Density: theory against experiment

3R-TaSe2 (R3m): lab: 8.6 g/cm³ (3R) | calculated: rev-vdW-DF2 8.53 g/cm³; r2SCAN+D3(BJ) 8.497 g/cm³; r2SCAN+rVV10 8.39 g/cm³; optB86b-vdW 8.53 g/cm³; PBE+D3(BJ) 8.836 g/cm³
Hg(SCN)2 (C2/m): lab: 3.71 g/cm³ (monoclinic, 298 K) | calculated: HSE06+D3 3.631 g/cm³; r2SCAN+D4 3.84 g/cm³; optB86b-vdW 3.83 g/cm³; r2SCAN+rVV10 3.93 g/cm³; r2SCAN 3.65 g/cm³
perovskite CaSnO3: lab: 5.572 g/cm³ (perovskite type, X-ray cell volume) | calculated: PBE 5.351 g/cm³; HSE06 5.57 g/cm³; LDA 5.7 g/cm³; r2SCAN 5.55 g/cm³; r2SCAN+U 5.55 g/cm³
beta-RuP4: lab: 4.84 g/cm³ (h (triclinic), 298 K, X-ray density) | calculated: HSE06 4.861 g/cm³; LDA 4.951 g/cm³; PBE 4.739 g/cm³; PBEsol 4.878 g/cm³; r2SCAN 4.79 g/cm³
black phosphorus (P) (Cmce): lab: 2.67 g/cm³ (black, 293 K) | calculated: r2SCAN 2.48 g/cm³; PBE 2.41 g/cm³
SbTeI (Pnma): lab: 5.96 g/cm³ (298 K, X-ray) | calculated: r2SCAN+rVV10 5.86 g/cm³; r2SCAN+D4 5.76 g/cm³; r2SCAN 5.53 g/cm³; HSE06+D3 6.38 g/cm³; rev-vdW-DF2 5.88 g/cm³
triclinic K2Cr2O7: lab: 2.676 g/cm³ (printed as relative density); 2.69 g/cm³ (triclinic); 2.7 g/cm³ (293 to 298 K); 2680 kg/m³, or 2.68 g/cm³ (298 K) | calculated: r2SCAN 2.71 g/cm³
1T-CaI2: lab: 3956 kg/m³, or 3.956 g/cm³ (298 K); 3.96 g/cm³ (hexagonal); 3.95 g/cm³ (293 K); 4 g/cm³ (hexagonal) | calculated: r2SCAN 3.81 g/cm³; HSE06+D3 3.854 g/cm³